{"formula": "fully passivated Ge(100)-2×1 with one OH on each dimer atom along one side of the row and one H on each along the other", "case": "band of the O-H stretch of OH bonded to Ge and Hf (one mode per cell) at the reacting site after the step O-H* + HfCl4 → O-HfCl3* + HCl, in-plane cell area of 1.3 nm²", "xc": "PBEsol", "remark": "the product may have lower forms", "harmonic frequency [cm-1]": 3463}
{"formula": "SiO₂ (amorphous, surface OH: 4.1 nm⁻²)", "case": "band of the Si-H stretch of SiH2 bonded to two O (2 modes per cell) at the reacting site after the step O-H* + O-SiH3* → (O)2SiH2* + H2 (earlier: SiH3(NiPr2) binds at O-H and loses NiPr2 as HNiPr2), in-plane cell area of 1.5 nm²", "xc": "rev-vdW-DF2", "remark": "such values missed their lab check in r2SCAN+rVV10; one small patch, and a learned potential made the glass; the product may have lower forms", "ω_harm (intensity-weighted mean) [cm-1]": 2219}